Computed values

CdCoO2 [P-4m2, No. 115], +0.5% uniaxial strain along [110] by DFT (PBEsol) -> average transverse strain -0.233 %